W2MoO9 (P4/mmm) by r2SCAN (remark: doubtful: it includes the strain energy of another functional's geometry) -> E_form -2.19 eV/atom
Al3B5N8 (Pmm2), at a pressure of 1 GPa by rev-vdW-DF2 -> unit cell dimension a 5.447 angstrom, b-axis length 6.080 angstrom, c 4.824 angstrom, calculated density 2.568 g/cm³, mean nearest-neighbour (NN) spacing 1.518 angstrom, shortest B–X distance (X in the first shell) 1.387 angstrom